Calculated properties

Task: estimate the r²SCAN+rVV10//rev-vdW-DF2 result for Ru(PhEt)(chd) adsorbed on Ru(0001) precovered with 10.1 H per nm² (1.59 nm² cell, PhEt: ethylbenzene, chd: 1,3-cyclohexadiene) (remark: the same calculation in rev-vdW-DF2 missed its lab check on clean surfaces; the search may have missed a lower arrangement of the layer).
Answer: adsorption energy, with more negative values meaning stronger binding -2.01 eV and ΔΔE_ads vs. clean surface (positive = weaker binding) 0.38 eV

Task: estimate the harmonic transition-state theory on rev-vdW-DF2 result for loss of one H atom from adsorbed SiHF3 to the surface, forming SiF3* and H*, on Si-terminated Mo3Si(110) (remark: this method missed its lab check on barriers).
Answer: log10(k1/s⁻¹), forward step, T = 200 °C 13.0, log10(k1/s⁻¹), forward step, T = 300 °C 13.1, log10(k1/s⁻¹), forward step, T = 400 °C 13.1, log10 of the reverse rate coefficient in s⁻¹ per surface site at 300 °C, for unit coverages of the reacting species 12.6 and log₁₀ of the surface reaction probability per collision from the gas phase at 300 °C 0.0

Task: estimate the r²SCAN+rVV10 result for the etch step *OH + *OH → *O + H2O(g) (H2O forming from OH and a neighbouring OH; once the site has reacted with 2 HBr) on bare α-Al2O3(0001) (1.37 nm² cell) (remark: not checked against measurements; the product is barely a minimum).
Answer: E_des of the gaseous product 1.41 eV

Q: What does DLPNO-CCSD(T)/CBS//B3LYP-D4 plus ωB97M-V/SMD solvation give for the aqueous oxidation of the Si-H bond of Si(BH3⁻)(SiH3)(OH)-H (a cluster model of silicon with boron) by H2O2 (3 further explicit waters, etchant at 1 mol/L, one-step oxidation) (remark: this method missed its lab check; B3LYP-D4 and ωB97M-V disagree, so the saddle may be misplaced)?
A: The activation free energy at 25 °C (largest rise from the reactants or any earlier minimum) is 126.5 kJ mol⁻¹ and the common logarithm of the transition-state theory (TST) rate per bond per second in 1 molar etchant at 25 °C is -9.4.

Task: estimate the LAK on r²SCAN geometries result for a Ga atom (bonded to 4 O; to 5 O without the defect; 3.60 Å from the defect) at interstitial H (charge -1; as a hydroxyl; nearest metals Zn at 2.5 Å, Zn at 2.5 Å, Zn at 2.5 Å, Ga at 3.2 Å and Ga at 3.2 Å) in amorphous indium gallium zinc oxide with an atomic ratio of In:Ga:Zn = 1:2:1 (remark: such values missed their lab check; a learned potential made the glass; metals trap two of the electrons, and in HSE06 such forms are almost never as stable as charge +1; includes a lasting rearrangement of the glass).
Answer: ⁷¹Ga C_Q 23.1 MHz

Task: estimate the HSE06 on r²SCAN+rVV10 geometries result for non-polar orthorhombic HfO2 (space group Pbcn) co-doped with 3.12 cat.% In and 3.12 cat.% Nb (0 GPa, Hf30InNbO64 quasirandom supercell, single configuration) (remark: not checked against measurements).
Answer: highest occupied electronic level measured from that of the polar Pca2_1 structure, with energies lined up at the anions -0.35 eV and conduction band edge relative to that of the polar Pca21 phase, with levels aligned at the anions 0.21 eV

Task: estimate the r²SCAN+rVV10 result for the half-OH, half-H terminated Si(100)-(2×1) surface (one of each per dimer, every OH on the same side of the row) with Cl in place of 2.5 OH per nm² (lateral cell area of 1.18 nm²) (remark: this method missed its lab check on level shifts).
Answer: vacuum-referenced VBM of the slab's upper half -5.67 eV and CBM of the slab's upper half vs. vacuum -4.30 eV

Task: estimate the ωB97M-V//ωB97X-D3(BJ) result for gaseous WO2(NEtMe)2 (name: bis(ethylmethylamido)dioxotungsten).
Answer: cation relaxation energy (E_relaxed − E_neutral geometry) -0.24 eV

Task: estimate the HSE result for an O atom (bonded to 4 Al at 1.86 to 2.05 Å; 5.2 Å from the defect's centre; 5.2 Å into the amorphous Al2O3 from the interface) at an O vacancy (charge +2; 5.8 Å into the amorphous Al2O3 from the interface) in a stack of Al2O3 on cation-terminated In0.5Ga0.5As(001) (remark: one small model of the interface; the alloy is an ordered stand-in; atoms move off their sites).
Answer: q_IAO(O) in the ground state -0.85 e

Task: estimate the PBE0-D3(BJ)//ωB97X-D3(BJ) result for gaseous FeCl(CO)2 (name: dicarbonylchloroiron) (remark: not checked against measurements).
Answer: anion vertical detachment energy 2.53 eV

Task: estimate the HSE06 ΔSCF on r²SCAN+rVV10 geometries result for a Si atom (in SiH3; bonded to 3 H, and to O of the surface) of reacted Si2H6 (split into SiH3 (on O) and SiH3 (on Hf)) on bare (-111) surface of monoclinic HfO2 (surface coverage 0.76 nm⁻²) (remark: its lab check passed, but had no case like this; other products may be lower).
Answer: EB(Si 2p3/2) (adsorbate-free surface E_vac = 0, calibrated to one experimental line) 107.01 eV

Q: What does r²SCAN on r²SCAN+rVV10 geometries give for a surface Co atom (bonded to 9 Co, and to O of the adsorbate; level with the adsorbate-free surface's top heavy atom; one of 2 alike) beside reacted MoOCl4 (split into Cl2MoO (on Co) and 2 × Cl (on Co)) on bare Co(0001) (coverage 1.19 per nm²) (remark: other products may be lower)?
A: The ground-state Bader charge of Co is 0.12 e, the Co Bader charge (core-hole state, incl. hole charge) is 0.00 e, the local spin magnetic moment on Co in the ground state is 1.81 μB and the local spin magnetic moment on Co in the core-hole state is 0.46 μB.

Task: estimate the harmonic transition-state theory on optB88-vdW//rev-vdW-DF2 result for the reaction Ti(N(CH3)2)2(C2H5)Cl* → Ti(N(CH3)2)2Cl* + C2H5* on Al-terminated Al3Ti(110) (remark: the same calculation in rev-vdW-DF2 missed its lab check on barriers).
Answer: log10(k1/s⁻¹), forward step, T = 200 °C 7.1, log10(k1/s⁻¹), forward step, T = 300 °C 8.3, log10(k1/s⁻¹), forward step, T = 400 °C 9.1 and log10 of the reverse rate coefficient in s⁻¹ per surface site at 300 °C, for unit coverages of the reacting species 3.3

Task: estimate the rev-vdW-DF2 result for H2 adsorbed on bare CoSi2(111), ending in a Si-Co-Si trilayer (coverage 0.91 per nm², reacted: split into 2 × H (on Co and Si), 1 H-H bond opened) (remark: not checked against measurements; other products may be lower).
Answer: adsorption energy of the reacted state relative to the gas-phase molecule (negative if exothermic) -0.55 eV

Q: What does harmonic transition-state theory on r²SCAN+rVV10//rev-vdW-DF2 give for the dissociation of adsorbed SiHF3 into adsorbed SiF3 and H on Ir(211) (remark: the same calculation in rev-vdW-DF2 missed its lab check on barriers; it probably has a faster way to split; DFT didn't follow the whole path)?
A: The log10(k1/s⁻¹), forward step, T = 200 °C is 6.3, the log10(k1/s⁻¹), forward step, T = 300 °C is 7.3, the log10(k1/s⁻¹), forward step, T = 400 °C is 7.9, the log10 of the reverse rate coefficient in s⁻¹ per surface site at 300 °C, for unit coverages of the reacting species is -10.7 and the log₁₀ of the surface reaction probability per collision from the gas phase at 300 °C is -4.6.

Q: What does HSE06 on r²SCAN geometries give for 4H-SiC:B (P63mc, [B] = 1.0×10²¹ cm⁻³, 2.08% of Si sites) (charge-neutral periodic doping, hexagonal site bonded to 4 carbon atoms, cell fixed to the undoped r2SCAN lattice, dopant site symmetry 3m, no spin-orbit interaction) (remark: not checked against measurements; another form is close in energy, and other methods may prefer it)?
A: The carrier group velocity at the Fermi surface divided by that of the pristine host band, corrected for the array's zone folding is 1.05, the spectral weight of the unfolded band at the Fermi surface is 92 %, the contribution of boron orbitals to the band on the Fermi surface (FS) is 1.5 % and the host band weight on the substitution site before doping (at the Fermi surface) is 0.5 %.

Q: What does B2GP-PLYP-D3(BJ)//ωB97X-D3(BJ) give for the electron-attachment-induced cleavage of vapor-phase ZrCl3I into neutral ZrCl2I and the atomic chlorine anion (remark: not checked against measurements)?
A: The reaction threshold energy from thermochemistry at 0 K is 1.43 eV.

Task: estimate the HSE result for C14 Os2Y in P63/mmc, #194 (r2SCAN-relaxed structure).
Answer: product of bulk resistivity and electron mean free path for current along a, with constant mean free path 14.1 ×10⁻¹⁶ Ω m², product of bulk resistivity and electron mean free path for current along c, with constant mean free path 9.50 ×10⁻¹⁶ Ω m² and resistivity-mean free path product ρλ in the constant-λ approximation (from the orientationally averaged conductivity) 12.2 ×10⁻¹⁶ Ω m²

Task: estimate the CCSD(T)//ωB97X-D3(BJ) result for the electron-induced cleavage of a free ScCl3(PH3) molecule into neutral ScCl3, the PH3⁺ fragment ion and 2 outgoing electrons (remark: not checked against measurements).
Answer: reaction threshold energy from thermochemistry at 0 K 10.77 eV

Q: What does DD-PBE0 on HSE06 geometries give for O on N's site in BN in F-43m (charge 0, spin 1/2, about Td symmetry, nucleus: N with 4 B at 1.56 to 1.57 Å, 2.98 Å from the atom with the most spin, mean of 6 alike) (remark: this charge is never the stable one; may not be the lowest state of this charge; not fully relaxed; the cell is far too small for this state)?
A: The isotropic part of the nitrogen-14 hyperfine tensor is 14.6 MHz, the ¹⁴N dipolar HFCC A_dip (A∥ = A_iso + 2A_dip) is -0.02 MHz, the ¹⁴N NQCC is -0.03 MHz and the integrated spin magnetization in the atom's Voronoi volume is 0.004 electrons.

Task: estimate the ωB97X-D3(BJ) result for the reactant complex of the gas-phase reaction Ru(chd)(CO)2 + Si(NH2)4 → RuH(NHSi(NH2)3)(chd)(CO)2 (singlet; second reactant: a molecular model of an amino group; surface modeled: silicon nitride; chd: 1,3-cyclohexadiene).
Answer: r_H–N (bond cleaved in the reaction) 1.01 angstrom, bond order (Mayer) of the H–N bond broken on going from reactants to products 0.92, Ru-H internuclear distance for the bond formed in going from reactants to products 2.71 angstrom, Mayer bond order of the new Ru–H bond made by the reaction 0.04, Ru-N internuclear distance for the bond formed in going from reactants to products 2.26 angstrom and Mayer bond order of the new Ru–N bond made by the reaction 0.37

Q: What does r²SCAN+rVV10 give for hydroxylated bixbyite In2O3(111), with 3.4 bridging OH per nm², after replacing 1.1 OH per nm² by Cl (lateral cell area of 1.78 nm²)?
A: The nbb,broken per simulation cell is 0.0.

Task: estimate the rev-vdW-DF2 result for transfer of one H atom from adsorbed cyclo[C(CH2CH3)CH2CH2CH2CH] to the surface, giving cyclo[C(CH2CH3)CH2CH2CHCH]*, on the silicon-terminated (111) facet of NiSi2 (remark: not checked against measurements).
Answer: reaction energy at infinite separation of the adsorbed species 0.08 eV

Q: What does r²SCAN give for an In atom (bonded to 5 O; 2.67 Å from the defect) at interstitial H (charge +1; as a hydroxyl; nearest metals Ga at 2.4 Å, Ga at 2.5 Å, In at 2.7 Å, Ga at 2.8 Å and In at 3.5 Å) in amorphous InGaZnO4 of low density (5.53 g/cm³) (remark: such values missed their lab check, which had only other elements; a learned potential made the glass)?
A: The ¹¹⁵In quadrupolar coupling constant C_Q is 284 MHz and the electric-field-gradient (EFG) asymmetry η is 0.59.